DFT results

[DFT (LDA)] O4SiZr in I4_1md: ΔE_f = -3.31 eV per atom; vs experiment: O4SiZr (zircon, I41/amd): formation enthalpy = -2033.4 kJ/mol (298 K)
[MACE-MPA-0 (machine-learned potential)] PdPtSi2 in Pmn2_1: frequency of the lowest Γ-point optical mode (negative values denote imaginary frequencies) = 47.47 cm-1
[DFT (LDA)] As5Ga7P2 in R3m: harmonic mean of the directional hole effective masses = 0.087 m₀
[HSE06@PBE] GeMoO6Sr in P312, -1.5% isotropic strain within the (11-20) plane: calculated min. direct gap = 3.743 eV